MoF6 adsorbed on Mo(110) precovered with 23.2 B per nm² (1.12 nm² cell) was studied in RPBE//rev-vdW-DF2 (remark: the same calculation in rev-vdW-DF2 missed its lab check on clean surfaces), where its adsorption energy E_ads (negative = bound) equals -0.22 eV and its adsorption energy difference from the bare surface (positive if weaker) equals 1.24 eV.
N₂H₄ on the TMM-covered Ru(101̄5) surface (2.2 TMM nm⁻²) (1.35 nm² cell, tmm: trimethylenemethane) was studied in RPBE//rev-vdW-DF2 (remark: the same calculation in rev-vdW-DF2 missed its lab check on clean surfaces; the layer rearranges into a lower form than its reference; the layer has a lower arrangement that the search missed; the search may have missed a lower arrangement of the layer), where its adsorption energy E_ads (negative = bound) equals -0.96 eV.